According to HISS, TaRuCoGa (F-43m) (-2% biaxial strain in the (111) plane) has a density of states within about 0.2 eV of the Fermi level of 0.231 states/eV per atom, a spin polarisation near the Fermi level of 99.93 % and a largest spin moment on one atom of 1.540 μB. At the r2SCAN level, Ru6AlSi (ruthenium aluminum silicide) (P4/mmm) shows a density of states within about 0.2 eV of the Fermi level of 1.540 states/eV per atom. At the vdW-DF-cx level, NbW4 (I4/m) shows a density of states within about 0.2 eV of the Fermi level of 0.391 states/eV per atom. At the LDA level, the Co-Ni-Pt compound CoNiPt2 (P-6m2) shows a density of states within about 0.2 eV of the Fermi level of 1.282 states/eV per atom, a spin polarisation near the Fermi level of -68.97 % and a largest spin moment on one atom of 1.949 μB. According to TM, Hf4N3 (hafnium nitride) (R-3m) ((0001) in-plane biaxial strain of +1.5%) has a density of states within about 0.2 eV of the Fermi level of 0.345 states/eV per atom. At the r2SCAN level, the Hg-Rb-K-Bi compound Hg3RbK2Bi2 (P3m1) shows a density of states within about 0.2 eV of the Fermi level of 0.323 states/eV per atom. According to optPBE-vdW, the Ir-Co-Ni compound Ir3Co4Ni (P4mm) (with the lattice vectors of Ir3Co4Pt) has a density of states within about 0.2 eV of the Fermi level of 1.489 states/eV per atom, a spin polarisation near the Fermi level of -19.62 % and a largest spin moment on one atom of 1.766 μB. According to BEEF-vdW, W3MoSi2 (Fmm2) (-2% uniaxial strain along [100]) has a density of states within about 0.2 eV of the Fermi level of 0.635 states/eV per atom, an energy relative to the unstrained cell of 6.190 meV/atom and a uniaxial stress, positive in tension of -6.606 GPa. According to r2SCAN, Bi2O2Te (I4/mmm) ((100) in-plane biaxial strain of +0.8%) has a density of states within about 0.2 eV of the Fermi level of 0.029 states/eV per atom, an energy relative to the unstrained cell of 0.907 meV/atom and a mean in-plane stress, positive in tension of 1.024 GPa. According to r2SCAN+D3(BJ), VHf2SSe5 (Cm) has a density of states within about 0.2 eV of the Fermi level of 0.391 states/eV per atom, a spin polarisation near the Fermi level of 67.37 % and a largest spin moment on one atom of 1.456 μB. According to r2SCAN, Ni3Cu3Ga2 (Pmmm) (+3% biaxial strain in the (010) plane, other dimensions held) has a density of states within about 0.2 eV of the Fermi level of 0.332 states/eV per atom, an energy relative to the unstrained cell of 22.77 meV/atom and a mean in-plane stress, positive in tension of 9.842 GPa. According to r2SCAN, ordered Sn0.5Ge0.5Si2C2 (Cm) ((010) in-plane biaxial strain of -3.6%) has a density of states within about 0.2 eV of the Fermi level of 0.048 states/eV per atom, an energy relative to the unstrained cell of 41.90 meV/atom and a mean in-plane stress, positive in tension of -15.21 GPa.